Calculated properties

| formula | symmetry | system | functional | remark | energy of substitution [eV] |
|---|---|---|---|---|---|
| tetragonal PTO | - | Lu_{Ti}, 1 in every 8 substituted | PBEsol | - | 1.50 |
| Ti2AlC MAX phase | P63/mmc | Pb substituting for Ti, 1 in 16 | r2SCAN+SOC | doubtful: it includes the strain energy of another functional's geometry | 5.13 |
| Cd3Hg3S2Te4 | Pm, No. 6 | Cl_{Te} (site 3 of 4), 1 in every 8 substituted | MACE-MPA-0 (machine-learned potential) | - | -0.75 |
| Mg4La2PtPd intermetallic | Amm2, No. 38 | Y_{La} (next to 10 Mg and 3 Pd), 1 in every 6 substituted | PBEsol | - | 0.03 |
| AgHg2BS4 | Pmn2_1, No. 31 | Tl_{Hg}, 1 in every 8 substituted | HSE06 | doubtful: it includes the strain energy of another functional's geometry | 0.74 |
| Hg4STe3 | R3m | In substituting for Hg (site 4 of 4), 1 in 16 | MS0 | doubtful: it includes the strain energy of another functional's geometry | -0.22 |
| Ba2Au3AgGa4 intermetallic | C222, No. 21 | La_{Ba}, 1 in every 6 substituted | HSE06 | - | -0.70 |
| hafnium zirconium titanium selenide Hf2ZrTiSe8 | C2/m, No. 12 | vanadium incorporated on the Hf sublattice, 1 in every 8 substituted | r2SCAN+rVV10 | doubtful: it includes the strain energy of another functional's geometry | 2.41 |